Simulation summary

A neutral O vacancy in cubic Ge₃O₈Zn₂ (P4₃32) (O-rich conditions) was studied in r2SCAN, where its formation energy equals 4.3 eV.

A neutral O vacancy in Ca3PbTi4O12 (Pm) (O-rich) was studied in r2SCAN, where its formation energy equals 5.3 eV.

Within r2SCAN, a neutral O vacancy in Ag2InGaO4 (C2/m) (O-rich) is found to have a formation energy of 3.4 eV.

A neutral C vacancy in rhombohedral C₂UZr (R3̄m) (C-rich conditions) was studied in r2SCAN, where its formation energy equals 1.8 eV.